r2SCAN predicts that Rh2FeMg (space group Fm-3m) has an absorption of a small sphere in water (400 to 700 nm) of 11 μm²/μm³ and an absorption of a small sphere in water (700 to 1350 nm) of 3.6 μm²/μm³.
r2SCAN+U gives Mo5Fe3Mg2Sr10O30 (space group P-1) an electrons per atom (filled shells, Fe 3d) of 5.7, a band centre from the valence band top (filled shells, Fe 3d) of -6.91 eV, an electrons per atom (filled shells, Mo 4d) of 3.4, a band centre from the valence band top (filled shells, Mo 4d) of -5.69 eV, an electrons per atom (filled shells, O 2p) of 5.1 and a band centre from the valence band top (filled shells, O 2p) of -3.92 eV.
r2SCAN predicts that SnHf3Sr4O12 (space group P-1) has an electrons per atom (filled shells, O 2p) of 5.1 and a band centre from the valence band top (filled shells, O 2p) of -1.60 eV.
r2SCAN+U predicts that Pb2PdEu (space group Cmcm) has a mean spins with what they induce (Eu) of 7.11 μB.
r2SCAN+rVV10 predicts that C18H48Ge4Si (space group R3) has a nearest neighbours (C–H) of 1.09 Å, a nearest neighbours (Si–C) of 1.90 Å, a nearest neighbours (Ge–C) of 1.96 Å and a nearest neighbours (Ge–Si) of 2.39 Å.
r2SCAN+U predicts that PtCu2O4 (space group C2/m) has a net moment of 0.0 μB/atom.
HSE06 predicts that (C6H8N2)(C6Br2F4) (space group P-1) has a computed band gap of 4.2 eV.
r2SCAN+rVV10 gives InSr2SbP (space group P21/m) an interband ε2 (0.5 eV) of 4.1, an interband ε2 (0.75 eV) of 3.0, an interband ε2 (1 eV) of 2.8, an interband ε2 (1.25 eV) of 4.0, an interband ε2 (1.5 eV) of 6.6 and an interband ε2 (2 eV) of 8.7.
r2SCAN+rVV10 gives TlLiNa2Br4 (space group Cmcm) a distance to the next valence band of 0.00 eV.
r2SCAN gives Zn8Ir (space group I4/mmm) a resistivity times mean free path along worst axis of 11.1 ×10⁻¹⁶ Ω m².
r2SCAN gives CsV2OS2 (space group P4/mmm) an electrons per atom (filled shells, Cs 5p) of 6.0, a band centre from the Fermi level (filled shells, Cs 5p) of -9.54 eV, an electrons per atom (filled shells, V 3d) of 3.5, a band centre from the Fermi level (filled shells, V 3d) of -2.15 eV, an electrons per atom (filled shells, O 2p) of 5.0 and a band centre from the Fermi level (filled shells, O 2p) of -5.97 eV.
r2SCAN predicts that Mo3S3I (space group R-3) has a quadrupole coupling size (S) of 5.31 MHz, a highest NQR line (S) of 2.81 MHz, a field gradient Vzz (I) of 20.4 ×10²¹ V/m², a field gradient's asymmetry (I) of 0.00, a quadrupole coupling size (I) of 339 MHz and a highest NQR line (I) of 102 MHz.
HSE06 gives LuNbN2 (space group P63/mmc) a computed band gap of 0.7 eV.
r2SCAN gives Ni8Cr (space group I4/mmm) an elastic constant (C11) of 365 GPa, an elastic constant (C12) of 68.7 GPa, an elastic constant (C13) of 158 GPa, an elastic constant (C33) of 279 GPa, an elastic constant (C44) of 150 GPa and an elastic constant (C66) of 63.4 GPa.
r2SCAN gives Na2SrMg(PO4)2 (space group C2/c) an elastic constant (C11) of 155 GPa, an elastic constant (C12) of 69.5 GPa, an elastic constant (C13) of 40.3 GPa, an elastic constant (C22) of 187 GPa, an elastic constant (C23) of 52.0 GPa and an elastic constant (C33) of 155 GPa.
HSE06 gives Mg2SrI6 (space group C2/m) a computed band gap of 4.3 eV.